* Y2Pt2Sn (space group Cmmm): r2SCAN Vzz(Pt) 38.8 ×10²¹ V/m², electric field gradient asymmetry η at the platinum nucleus 0.44
* La10Se19 (space group P42/n, #86): r2SCAN+rVV10 shifted to the HSE06 gap linear absorption coefficient (direct transitions, 589 nm) 33 per μm
* IrLa2Sr (space group R-3m, #166): r2SCAN Vzz(Ir) -3.56 ×10²¹ V/m², electric field gradient asymmetry η at the iridium nucleus 0.00, absolute value of the nuclear quadrupole coupling constant of iridium 70.3 MHz, maximum iridium nuclear quadrupole resonance (NQR) frequency 35.1 MHz
* K3Li2HgF8 (space group P-3m1): HSE06 calculated electronic band gap 0.2 eV
* R-3m Bi2Te3(0001) on I4/mmm K2MgH4(001): r2SCAN+rVV10 with HSE06 band edges VBO (Bi2Te3 relative to K2MgH4) -0.11 eV, CBO (Bi2Te3 relative to K2MgH4) -4.57 eV
* AuCaSb (space group P63mc, #186): r2SCAN with spin–orbit coupling (remark: The undoped crystal's own electrons and holes change the coefficient by 10 μV/K or more up to 10²⁰ per cm³ at 300 K, up to 10²⁰ at 600 K and up to 10²⁰ at 900 K, and the second set's often at heavier doping and lower temperature too. Those values, of which some even have their sign reversed, hang on the overlap, and on giving electrons and holes the same relaxation time. r2SCAN can close a real gap) c-axis Seebeck coefficient αc (undoped, T = 600 K) 26 μV/K, c-axis Seebeck coefficient αc (undoped, T = 900 K) -19 μV/K
* Zr4HfSc7 (space group P2/m, #10): r2SCAN ΔE_hull 50 meV/atom
* Cr2ScRb3Se6 (space group C2/m, #12): r2SCAN with spin–orbit coupling mL(Sc) with the spin axis along [0.40 0 1] 0.002 μ_B, mL(Cr) with the spin axis along [0.40 0 1] 0.003 μ_B, mL(Sc) with the spin axis along [1 0 −0.05] 0.001 μ_B, mL(Cr) with the spin axis along [1 0 −0.05] 0.001 μ_B
* tetragonal AgAlSe2 (101)/chalcopyrite MgGeAs2 (101) heterointerface, lattice match 2: r2SCAN+rVV10 with HSE06 band edges (remark: this method missed its lab check) CBO (AgAlSe2 relative to MgGeAs2) -0.05 eV
* tetradymite (Bi2Te2S) (space group R-3m), holes: r2SCAN with spin–orbit coupling (remark: The undoped crystal's own electrons and holes change the coefficient by 10 μV/K or more up to 10¹⁸ per cm³ at 300 K, up to 10¹⁹ at 600 K and up to 10²⁰ at 900 K, and the second set's often at heavier doping and lower temperature too. Those values, of which some even have their sign reversed, hang on the gap, and on giving electrons and holes the same relaxation time. r2SCAN usually makes a gap too narrow. HSE06 gives these bands a gap of 0.18 eV) Seebeck coefficient (1e+18 cm⁻³ doping, 600 K) -20 μV/K
* Mg15ZnO16 (space group P4/mmm), holes: r2SCAN with spin–orbit coupling highest power factor normalised by the relaxation time at 900 K 18 ×10¹⁰ W/(m K² s)
* AgLi2Rb3F9 (space group P-3m1, #164): HSE06 largest sphere-integrated Ag moment magnitude 0.43 μ_B, largest sphere-integrated F moment magnitude 0.16 μ_B
* IrLa4AsSe2 (space group P2/m, #10), Ir-193 Moessbauer spectrometry: r2SCAN+rVV10 quadrupole splitting (QS) at the Ir site 6.06 mm/s, Vzz(Ir) 38.9 ×10²¹ V/m², electric field gradient asymmetry η at the iridium nucleus 0.24
* AlCuLa2S5 (space group Cmc21, #36): r2SCAN with spin–orbit coupling Seebeck coefficient S (undoped, DOS scattering, 600 K) -664 μV/K
* Au2La3Ge4 (space group C2/m, #12), Au-197 Moessbauer spectrometry: r2SCAN quadrupole splitting (QS) at the Au site 3.07 mm/s, Vzz(Au) 28.9 ×10²¹ V/m², electric field gradient asymmetry η at the gold nucleus 0.11
* Fdd2 PtF4(100) on P4/nmm PbClF(001): r2SCAN+rVV10 with HSE06 band edges (remark: this method missed its lab check) CBO (PtF4 relative to PbClF) -1.80 eV
* W0.64Y0.36 glass: r2SCAN (remark: a learned potential made the glass) modulus of elasticity in tension 73.856 GPa
* V4Bi6CaO20 (space group P-1, #2), silicon-on-vanadium substitution (Si_V), Wyckoff position 2i (0.34, 0.38, 0.25), at the chemical potential limit that most favours the defect: r2SCAN with HSE06 band edges (remark: further charges may be stable) formation energy (charge 0, Fermi level at VBM) 1.76 eV, formation energy (charge -1, Fermi level at VBM) 2.29 eV
* silicon dicarbodiimide (Si(CN2)2) (space group Pn-3m, #224), negative charge carriers (e⁻): HSE06 with spin–orbit coupling highest power factor normalised by the relaxation time at room temperature 27 ×10¹⁰ W/(m K² s), highest power factor normalised by the relaxation time at 600 K 45 ×10¹⁰ W/(m K² s), highest power factor normalised by the relaxation time at 900 K 59 ×10¹⁰ W/(m K² s)
* CrMg2F6 (space group P42/mnm, #136): r2SCAN with spin–orbit coupling orbital moment of Cr for a-axis magnetisation -0.016 μ_B
* TiFe4Si2 (space group P42/mnm): r2SCAN with spin–orbit coupling titanium orbital moment m_orb for S ∥ c -0.019 μ_B, iron orbital moment m_orb for S ∥ c 0.050 μ_B, orbital moment of Ti for a-axis magnetisation -0.017 μ_B, orbital moment of Fe for a-axis magnetisation 0.062 μ_B
* ferroelectric potassium dihydrogen phosphate: r2SCAN 1D u_rms(K) at 0 K 0.063 Å, 1D u_rms(H) at 0 K 0.122 Å, 1D u_rms(P) at 0 K 0.048 Å, 1D u_rms(O) at 0 K 0.066 Å
* Cu2Au2Sb (space group P4/mbm): r2SCAN Vzz(Au) 10.3 ×10²¹ V/m², electric field gradient asymmetry η at the gold nucleus 0.74
* P21/c MoO2(010) on I-42d SiO2(101): r2SCAN+rVV10 interface dipole Δ 0.82 eV
* In4CdAs4S (space group R3m, #160), gadolinium-on-cadmium substitution (Gd_Cd), at the chemical potential limit most favorable to the defect: r2SCAN+rVV10 with HSE06 band edges formation energy (charge +1, Fermi level at VBM) 0.88 eV, formation energy (charge 0, Fermi level at VBM) 1.35 eV
* InPtMg3 (space group Pmmn, #59): r2SCAN Vzz(Pt) 7.50 ×10²¹ V/m², electric field gradient asymmetry η at the platinum nucleus 0.81
* cubic InAs (100)/cubic ZnTe (100) heterointerface, lattice match 2: HSE06 VBO (InAs relative to ZnTe) -0.16 eV
* Au2La3 (space group C2/m, #12): r2SCAN Bader volume averaged over La sites 28.7 Å³, Bader volume averaged over Au sites 33.9 Å³
* BiSb3Te6 (space group R3m, #160): HSE06 with spin–orbit coupling thermoelectric power of the undoped crystal at 900 K 52 μV/K
* RhY3Si3 (space group Pnma, #62): r2SCAN N(EF) 0.35 per eV per atom, Sommerfeld constant without mass enhancement 5.81 mJ/(mol K²)
* Ge2As2Se5 (space group P-3m1, #164), selenium vacancy defect (v_Se), crystallographic site 2d, x/a = 1/3, y/b = 2/3, z/c = 0.41: HSE06 (remark: further charges may be stable; By its imaginary polar vibration the perfect crystal would distort at 0 K, and these numbers are for the undistorted form) transition level ε(+2/0) measured from the VBM 0.26 eV, transition level ε(+2/0) measured down from the CBM 0.48 eV
* PdIrTeO6 (space group P-31c): r2SCAN DOS at EF with SOC 0.10 per eV per atom